formula; space group; case; functional; remark; result
hydroxylated (-111) surface of monoclinic ZrO2 with 4.5 bridging OH groups per nm²; -; "surface Zr atom (bonded to 7 O and H; 1.7 Å below the adsorbate-free surface's top heavy atom) beside intact adsorbed trisilylamine, adsorbate coverage of 0.75 per nm²"; PBEsol ΔSCF on r²SCAN+rVV10 geometries; "its lab check passed, but had no case like this; its calibration, in a metal, may not carry over; less sure for a transition metal in a compound"; EB(Zr 3d5/2) (adsorbate-free surface E_vac = 0, calibrated to one experimental line) 185.87 eV
3-atom rhenium cluster adsorbed on the hydrogen-passivated 4H-SiC(0001) surface (one H per outermost Si); -; lowest-energy structure found, surface reactions included; rev-vdW-DF2; "the same calculation in r2SCAN+rVV10 missed its lab check; it reacts with the surface, and a lower structure may well be missing"; "per-atom dissociation energy of the supported cluster into isolated adatoms 1.57 eV; formation energy per atom with respect to bulk metal 3.24 eV; E_bind per atom, free-atom reference (positive = stable) 4.84 eV"
IrSi; Pnma; Pd migration by the vacancy mechanism, on Si's site, paired with a vacancy of Si, axes b < a < c; RPBE on r²SCAN geometries; "not checked against measurements; an upper bound; activation energies built on it missed their lab check"; "migration energy along [010] 0.75 eV; upper bound on the 3D migration barrier 1.83 eV; highest transition-state energy among the impurity hops, referenced to the ground-state impurity–vacancy complex 0.16 eV"
alpha-Al2O3; R-3c; substitutional carbon impurity at the oxygen site complexed with hydrogen at an interstitial site, total spin moment of 0 μB in the +1 charge state and 1 μB in the 0 charge state; HSE06 + one-dimensional multiphonon theory; "a lower electronic state was found; one vibration describes it poorly; from an extrapolated curve; other routes probably dominate; depends on where the coupling is taken; such values missed their lab check badly, and real capture can be far faster"; "electron capture cross-section σn at 300 K via direct multiphonon emission, defect charge q = +1 before capture 2.2e-17 cm²; electron capture cross-section σn at 150 K via direct multiphonon emission, defect charge q = +1 before capture 4e-17 cm²; electron capture cross-section σn at 450 K via direct multiphonon emission, defect charge q = +1 before capture 1.6e-17 cm²; electron capture coefficient Cn at 300 K by direct multiphonon capture, initial charge state +1 4.1e-10 cm³/s; Ea of the electron capture cross section around 300 K, defect initially in charge state +1 -0.02 eV"
one adsorbed Pt atom on a (110)-oriented Cu substrate compressed by 3% along both in-plane directions; -; -; r²SCAN+rVV10; the adatom is metastable, as it's lower once it enters or rearranges the surface; "minimum adatom–Cu distance in the ground-state adsorption geometry 2.49 Å; adsorption height at the most stable site, measured from the clean surface's topmost atom 1.27 Å; Bader charge at the most stable site -0.59 e; absolute Hirshfeld spin moment of the adatom at its most stable site 0.00 Bohr magnetons"
Pca2_1 Hf0.5Zr0.5O2 (111) slab in vacuum (6 cation layers); -; polar axis c, Hf and Zr in alternate planes, with 1 × (OH⁻ added on the positive face and H⁺ added on the negative face), doped with 2 La for Hf and 1 O vacancy per 45 Å² cell, dopants in the middle layers; r²SCAN+rVV10; "not checked against measurements; the doped film is only metastable"; "mean CN_eff(La) 7.85; mean La bond distance 2.452 Å; average Bader charge of La 2.14 e; shortest interatomic distance d(La–La) 3.53 Å; distance from the O vacancy to the nearest La atom 3.43 Å; mean per-bond change in bond vector at large distances from the dopants 0.10 Å"
β-Si3N4; -; substitutional boron impurity at the silicon site, defect conc. 1E20/cm³, zero charge, 1 unpaired e⁻, directional avg.; HSE06 (partly with r²SCAN force constants) + T-matrix and Boltzmann transport; "the same calculation in r2SCAN missed its lab check; leaves out scattering by the defect's spin or reorientation; this method makes the pure crystal's conductivity far too high"; thermal resistivity increment ΔW (300 K) 1.8 m K/kW
a free-standing (001) film of 6 cation layers cut from monoclinic (P21/c) HfO2; -; 2×1 cell, bare, doped with 2 Sc for Hf and 1 O vacancy per 53 Å² cell, dopants in the second cation layer; one-shot HSE06 on r²SCAN+rVV10 orbitals and geometries; "not checked against measurements; the k-mesh can miss a band edge"; "vacuum level on the side nearer the dopants minus the valence band edge energy 7.75 eV; ionization energy at the surface far from the dopants 8.17 eV; χ (dopant-side surface) 2.89 eV; electron affinity of the far surface 3.31 eV; calculated band gap (counting any surface states) 4.86 eV"